Computed values

compound, space group, system, theory, remark, result
CuZnSe2, R3m, "Ga substituting for Cu, 1 in 7", PBE, -, density of states within about 0.4 eV of the Fermi energy 0.435 states/eV per atom
6R-CaSi2, -, -, MS2, -, density of states within about 0.4 eV of the Fermi energy 0.140 states/eV per atom
indium gallium selenide (InGaSe3), #155, "Si dopant on a Ga site (SiGa), 1/6 substitution", PBEsol, -, density of states within about 0.4 eV of the Fermi energy 0.203 states/eV per atom
hcp Al, -, "substitutional In (InAl), 3.12% In doping", PBE, -, density of states within about 0.4 eV of the Fermi energy 0.399 states/eV per atom
KNb4O5F, P4/mmm, -, WC, -, density of states within about 0.4 eV of the Fermi energy 0.238 states/eV per atom
B20 NiSi, -, "Ir dopant on a Ni site (IrNi), 1/16 substitution", PBEsol, "doubtful: the average over energy may be far from the value at the Fermi level itself, and can even change the other way", density of states within about 0.4 eV of the Fermi energy 0.354 states/eV per atom
Li2CdPb, Fm-3m, "Mg substituting for Cd, 1 in 8", PBE, doubtful, density of states within about 0.4 eV of the Fermi energy 0.274 states/eV per atom
manganese antimonide (MnSb), #194, "(11-20)-oriented surface, 4.0 Å thick", PBEsol, -, density of states within about 0.4 eV of the Fermi energy 0.653 states/eV per atom; spin polarization P close to the Fermi level -28.27 %; largest atomic spin magnetic moment 3.020 μ_B